Computed values

At the HSE06 hybrid DFT level, the Ti-Au-Ga compound TiAuGa [F-43m] (-3.6% biaxial strain in the (001) plane) shows a computed band gap of 0.9 eV.

According to HSE06 hybrid DFT, In2Bi2S5O [P1] has a computed band gap of 2.0 eV.

At the AM05 level, the Sc-Ti-Mn compound ScTiMn4 [F-43m] (remark: doubtful) shows a computed band gap of 0.0 eV.

According to r²SCANh, AlGa3SbAs3 [P3m1] has a computed band gap of 0.4 eV.

At the AM05 level, PbB2ZrS6 [R-3] shows a computed band gap of 1.1 eV.

According to RS-DDH, aluminium nitride [P42/mnm] has a computed band gap of 5.8 eV. When AlN (2H, P63mc) is measured, the band gap is 6.2 eV (300 K).

According to HSE06 hybrid DFT, titanium orthosilicate [Cmmm] (+1.5% shear strain between [010] and [001]) has a computed band gap of 2.7 eV.

At the LDA+U level, ZnHfO3 (zinc hafnium oxide) [R-3] shows a computed band gap of 4.4 eV.

At the GW (G0W0@r²SCAN) level, H [Pa-3] (at 4 GPa) shows a computed band gap of 13.1 eV. As measured, H2 (solid, P63/mmc) at ambient pressure has a band gap of 15.0 eV (solid molecular hydrogen).

At the r²SCAN50 level, 2H-aluminium phosphide (+0.8% biaxial strain in the (0001) plane) shows a computed band gap of 4.9 eV. When unstrained AlP (F-43m) is measured, the band gap is 2.45 eV (300 K, indirect).

According to DFT-LDA, Sr4OSe3 [Pmmm] has a computed band gap of 1.7 eV.

According to HSE06 hybrid DFT, Ga2TaNbO8 (gallium tantalum niobium oxide) [P2] has a computed band gap of 4.9 eV.